- orthorhombic Be$_2$AsN$_3$ (Cmc2$_1$, orthorhombic): DD-RSH-CAM with spin-orbit coupling calculated VBM–CBM gap 5.85 eV
- trigonal Ge$_3$B$_7$As$_3$N$_7$ (P-3, trigonal): HSE06 hybrid DFT calculated VBM–CBM gap 1.17 eV
- CsAsS2 (C2/m): HSE06 hybrid DFT calculated VBM–CBM gap 1.83 eV
- Li2ZnGaAlS5 (C222): HSE06 hybrid DFT calculated VBM–CBM gap 4.06 eV
- trigonal Li$_5$Ta$_6$Se$_{12}$ (P-31m, trigonal): r2SCAN meta-GGA calculated VBM–CBM gap 0.00 eV
- rhombohedral AlCr$_3$O$_6$ (R-3, rhombohedral): r2SCAN meta-GGA calculated VBM–CBM gap 2.39 eV
- monoclinic Pt$_8$AlSnGe$_6$ (Pm, monoclinic): OFR2 calculated VBM–CBM gap 0.00 eV
- tetragonal CaRhSi (P4/nmm, tetragonal): r2SCAN meta-GGA calculated VBM–CBM gap 0.00 eV